Compound; Symmetry; Functional; Frequency of the lowest Γ-point optical mode (negative values denote imaginary frequencies) [cm-1]
MgGeSi2As4; I-4; PET-OMat-S (machine-learned potential); 61.13